Calculated properties

[DFT-r2SCAN] Al [Fm-3m], cleavage through a sheet of interstitial C in the (111) plane, 3.63 C per nm² or 1 per 4 primitive cells of the plane, neutral cell, cut between atomic planes 2.30 Å apart: rigid separation energy (at a rigid opening of 2.2 Å) = 1.975 J/m², rigid separation energy (rigidly separated, far apart) = 2.247 J/m²
[DFT-r2SCAN] cubic copper (Cu) [Fm3̄m, cubic], (111) cleavage with Ge replacing Cu atoms at the fracture plane, Γ_Ge = 4.52 nm⁻² (1 per 4 primitive 2D cells), cell charge q = 0, cleaved between atomic planes spaced by 2.06 Å: rigid separation energy (at a rigid opening of 0.25 Å) = 0.256 J/m², rigid separation energy (at a rigid opening of 0.45 Å) = 0.615 J/m², rigid separation energy (at a rigid opening of 0.65 Å) = 0.980 J/m², rigid separation energy (at a rigid opening of 0.9 Å) = 1.380 J/m², rigid separation energy (at a rigid opening of 1.4 Å) = 1.940 J/m², rigid separation energy (at a rigid opening of 2.2 Å) = 2.343 J/m²
[DFT-r2SCAN] cubic platinum (Pt) [Fm3̄m, cubic], (111) cleavage with Cu replacing Pt atoms at the fracture plane, Γ_Cu = 3.72 nm⁻² (1 per 4 primitive 2D cells), cell charge q = 0, cleaved between atomic planes spaced by 2.27 Å (remark: a lower, probably false magnetic state was set aside): rigid separation energy (at a rigid opening of 0.25 Å) = 0.350 J/m², rigid separation energy (at a rigid opening of 0.45 Å) = 0.898 J/m², rigid separation energy (at a rigid opening of 0.65 Å) = 1.467 J/m², rigid separation energy (at a rigid opening of 0.9 Å) = 2.082 J/m², rigid separation energy (at a rigid opening of 1.4 Å) = 2.901 J/m², rigid separation energy (at a rigid opening of 2.2 Å) = 3.450 J/m²
[DFT-r2SCAN] hexagonal aluminum nitride (AlN) [P6₃mc, hexagonal], (101̄0) cleavage with Y replacing Al atoms at the fracture plane, WZ phase, Y coverage of the plane 1.62 nm⁻² = 1 per 4 primitive surface cells, cell charge q = 0, interlayer distance at the cut 1.79 Å, both surfaces Al–N terminated: rigid separation energy (at a rigid opening of 0.25 Å) = 0.541 J/m², rigid separation energy (at a rigid opening of 0.45 Å) = 1.332 J/m², rigid separation energy (at a rigid opening of 0.65 Å) = 2.149 J/m², rigid separation energy (at a rigid opening of 0.9 Å) = 3.055 J/m², rigid separation energy (at a rigid opening of 1.4 Å) = 4.320 J/m², rigid separation energy (at a rigid opening of 2.2 Å) = 5.216 J/m²
[DFT-PBEsol] hexagonal cobalt (Co) [P6₃/mmc, hexagonal], (0001) cleavage through a layer of interstitial H, Γ_H = 19.12 nm⁻² (1 per primitive 2D cell), cell charge q = 0, cleaved between atomic planes spaced by 1.98 Å: rigid separation energy (at a rigid opening of 0.25 Å) = 0.384 J/m², rigid separation energy (at a rigid opening of 0.45 Å) = 0.962 J/m², rigid separation energy (at a rigid opening of 0.65 Å) = 1.563 J/m², rigid separation energy (at a rigid opening of 0.9 Å) = 2.212 J/m², rigid separation energy (at a rigid opening of 1.4 Å) = 3.037 J/m², rigid separation energy (at a rigid opening of 2.2 Å) = 3.521 J/m²
[DFT-r2SCAN] tetragonal magnesium fluoride (MgF₂) [P4₂/mnm, tetragonal], (101) cleavage, rutile-type, interlayer spacing 1.00 Å at the cleavage plane, F as the top layer of each surface: rigid separation energy (at a rigid opening of 0.15 Å) = 0.106 J/m², rigid separation energy (at a rigid opening of 0.3 Å) = 0.335 J/m², rigid separation energy (at a rigid opening of 0.41 Å) = 0.529 J/m², rigid separation energy (at a rigid opening of 0.45 Å) = 0.600 J/m², rigid separation energy (at a rigid opening of 0.6 Å) = 0.858 J/m², rigid separation energy (at a rigid opening of 0.8 Å) = 1.161 J/m²
[DFT-r2SCAN] cubic sodium chloride (NaCl) [Fm3̄m, cubic], (211) cleavage, interlayer spacing 1.14 Å at the cut, mixed Na/Cl termination on both faces: rigid separation energy (at a rigid opening of 0.15 Å) = 0.023 J/m², rigid separation energy (at a rigid opening of 0.3 Å) = 0.075 J/m², rigid separation energy (at a rigid opening of 0.45 Å) = 0.148 J/m², rigid separation energy (at a rigid opening of 0.6 Å) = 0.232 J/m², rigid separation energy (at a rigid opening of 0.8 Å) = 0.354 J/m², rigid separation energy (at a rigid opening of 0.85 Å) = 0.386 J/m²
[DFT-r2SCAN] cubic ruthenium (Ru) [Fm3̄m, cubic], (110) cleavage, cleaved between atomic layers spaced 1.34 Å apart: rigid separation energy (at a rigid opening of 1.05 Å) = 3.297 J/m², rigid separation energy (at a rigid opening of 1.4 Å) = 4.273 J/m², rigid separation energy (at a rigid opening of 1.9 Å) = 5.265 J/m², rigid separation energy (at a rigid opening of 2.6 Å) = 6.022 J/m², rigid separation energy (at a rigid opening of 3.6 Å) = 6.410 J/m², rigid separation energy (rigidly separated, far apart) = 6.542 J/m²
[DFT-r2SCAN] rhombohedral bismuth (Bi) [R3̄m, rhombohedral], (0001) cleavage, A7-type, interlayer spacing of 2.53 Å at the cleavage plane: rigid separation energy (at a rigid opening of 0.15 Å) = 0.007 J/m², rigid separation energy (at a rigid opening of 0.3 Å) = 0.024 J/m², rigid separation energy (at a rigid opening of 0.45 Å) = 0.047 J/m², rigid separation energy (at a rigid opening of 0.6 Å) = 0.072 J/m², rigid separation energy (at a rigid opening of 0.69 Å) = 0.088 J/m², rigid separation energy (at a rigid opening of 0.8 Å) = 0.108 J/m²
[DFT-r2SCAN] cubic silicon (Si) [Fd3̄m, cubic], (111) cleavage with Bi replacing Si atoms at the fracture plane, Γ_Bi = 1.95 nm⁻² (1 per 4 primitive 2D cells), cell charge q = 0, cleaved between atomic planes spaced by 2.36 Å: rigid separation energy (at a rigid opening of 0.25 Å) = 0.218 J/m², rigid separation energy (at a rigid opening of 0.45 Å) = 0.557 J/m², rigid separation energy (at a rigid opening of 0.56 Å) = 0.761 J/m², rigid separation energy (at a rigid opening of 0.65 Å) = 0.928 J/m², rigid separation energy (at a rigid opening of 0.9 Å) = 1.370 J/m², rigid separation energy (at a rigid opening of 1.4 Å) = 2.068 J/m²